Calculated properties

At the optPBE-vdW level, neutral Ga on the As site (site 2 of 3) in ordered GaP<sub>0.125</sub>As<sub>0.875</sub> (space group Fmm2, No. 42) (32 atoms per supercell, pure elements as reference) (remark: doubtful: it includes the strain energy of another functional's geometry) shows a ΔE<sub>f</sub> of 1.7 eV.